## V2Pt3S4Se6 (P3m1), +1.5% biaxial strain in the (0001) plane
MS0 results
remark: doubtful: the cells may be in different spin or electronic states, so their differences needn't come from the stated change
DOS near E_F (about ±0.4 eV): 0.400 states/eV per atom
near-E_F spin polarization: 66.92 %

## PdNi₇Si₈ (Cm), -1% (010) biaxial strain
DFT (PBEsol) results
DOS near E_F (about ±0.4 eV): 0.275 states/eV per atom
E_strain: 1.638 meV atom⁻¹
direction-averaged in-plane stress σ_ip (positive for tension): -1.543 GPa

## Cu2TiO4 (Fd-3m)
r²SCAN+rVV10 results
DOS near E_F (about ±0.4 eV): 0.589 states/eV per atom
near-E_F spin polarization: -99.55 %
largest atomic spin magnetic moment: 0.654 Bohr magnetons

## Pb₂SnNb₃O₉ (Cmmm), +1.12% shear, axes [100] and [001]
DFT (r2SCAN) results
DOS near E_F (about ±0.4 eV): 0.364 states/eV per atom
E_strain: 0.084 meV atom⁻¹
τ_shear: 0.211 GPa

## Hf₃PtS₄Te₄ (P2/m), +3% biaxial (100) strain at constant perpendicular cell length
DFT-LDA results
DOS near E_F (about ±0.4 eV): 0.270 states/eV per atom

## Co₃PtNi₂ (I4₁/amd), +1.2% (001) biaxial strain
DFT (r2SCAN) results
DOS near E_F (about ±0.4 eV): 0.817 states/eV per atom
near-E_F spin polarization: -69.08 %
largest atomic spin magnetic moment: 1.991 Bohr magnetons

## Au6In5Bi (R32), +4.5% uniaxial strain along [1-100], other dimensions held
DFT-LDA results
DOS near E_F (about ±0.4 eV): 0.394 states/eV per atom

## Al₃Mo₁₃ (Amm2)
hybrid DFT (HSE06) results
DOS near E_F (about ±0.4 eV): 0.493 states/eV per atom

## Ga₄Al₂N₃AsP₂ (R3), +0.8% (0001) biaxial strain
BLYP results
DOS near E_F (about ±0.4 eV): 0.078 states/eV per atom

## Sc₂Hf₅ZrN₈ (I4/mmm)
rSCAN results
DOS near E_F (about ±0.4 eV): 0.277 states/eV per atom

## Ca₂GaTe₄ (P2₁/m)
GAM results
DOS near E_F (about ±0.4 eV): 0.104 states/eV per atom

## NbSn₂ (Fddd)
DFT (r2SCAN) results
DOS near E_F (about ±0.4 eV): 0.495 states/eV per atom